[r²SCAN] La2CuAgSi2 (P-6m2): Vzz(La) = -2.55 ×10²¹ V/m², asymmetry parameter η of the La EFG tensor = 0.00, La quadrupolar coupling constant CQ (absolute value) = 12.7 MHz, highest La NQR frequency = 2.72 MHz, Vzz(Cu) = 8.32 ×10²¹ V/m², asymmetry parameter η of the Cu EFG tensor = 0.00
[r²SCAN] FrSr2Ta3O10 (P4/mmm): in-plane (ab) electron effective mass = 0.30 mₑ